Calculated properties

r²SCAN run on AuLaO2 (P63/mmc) finished: E_f = -1.89 eV per atom